Computed values

Calculations on the (110) surface of Nb3Ru4Al [P4/mmm] (8.7 Å film) with DFT-r2SCAN yield a surface formation energy of 2.23 J m-2. Calculations on InVSe2 [P-6m2] with PET-OMAD-S (machine-learned potential) yield an elastic tensor component C44 of 2.61 GPa, a ν_H of 0.381, a longitudinal acoustic velocity (polycrystalline average) of 3.395 km s⁻¹, an aggregate shear-wave velocity V_S of 1.490 km s⁻¹ and a Debye temperature from elastic constants of 182.1 K. Calculations on Mo3S4Te2 [Cm] with rVV10 yield a B_0 of 50 GPa. Calculations on P substituting for C in HfNb2CN2 [I4mm] (1 in 5) with DFT-PBEsol yield an electronic DOS in a window of about ±0.4 eV centered on the Fermi energy of 0.328 states/eV per atom.